Computed values

[r2SCAN meta-GGA] monoclinic hafnium oxide, W replacing Hf, defect charge of +2: d(W–O) to the closest O atom = 1.87 Å, spring constant for stretching between tungsten and the closest oxygen atom = 15.8 eV/Å², distance between W and its 2nd closest neighboring O atom = 1.89 Å, bond-stretching force constant between tungsten and its 2nd closest oxygen atom = 12.0 eV/Å², W–O distance (3rd nearest O atom) = 1.97 Å, k_stretch(W–O) for the 3rd nearest O = 8.1 eV/Å²